DFT results

| Compound | Symmetry | Case | measured | Functional | Remark | Result |
|---|---|---|---|---|---|---|
| In2ZnSe2S2 | F-43m | - | - | r2SCAN | - | rigidity modulus 28 GPa; modulus of elasticity 75 GPa |
| CaMo4Ru45Os6 | P-6m2 | - | - | r2SCAN | - | formation energy 0.03 eV atom⁻¹ |
| HfSb2 | Cmcm | - | - | r2SCAN+rVV10 | - | formation energy -0.37 eV atom⁻¹ |
| TeO3 | R-3c | - | formation enthalpy = -348 kJ/mol (298 K) | r2SCAN | - | formation energy -0.96 eV atom⁻¹ |
| Al5Ga2Sc2 | P4/mmm | (001) facet | - | BEEF-vdW, on RPBE's structures | - | adsorption energy ΔE_Cl calculated with the BEEF-vdW functional -0.95 eV |
| InZr2C MAX phase | - | - | - | r2SCAN | - | formation energy -0.83 eV atom⁻¹ |
| ZrMg2 | P-3m1 | interstitial H atom (H(i)) | - | r2SCAN | in a cell of 18 atoms | binding energy of an extra hydrogen atom to the host lattice 0.66 eV; effective volume of one added hydrogen atom 2.6 Å³ |
| CrNa2O4 | R-3 | - | - | r2SCAN+U | - | rigidity modulus 7 GPa; modulus of elasticity 20 GPa |
| Ga3Ba2TlTe2Se6 | P2/m | - | - | r2SCAN | - | volume per atom 32.1 A^3/atom |
| pyrochlore Lu2Ge2O7 | - | - | - | r2SCAN | - | compression modulus 226 GPa |
| CuRuY2 | Fm-3m | (110) facet | - | r2SCAN | - | molecular CH4 adsorption energy (DFT, r2SCAN) -0.15 eV |
| Hg3IrBr9 | P-3 | neutral Hg vacancy, Hg-rich | - | r2SCAN+rVV10 | - | defect formation enthalpy ΔH_f 2.30 eV |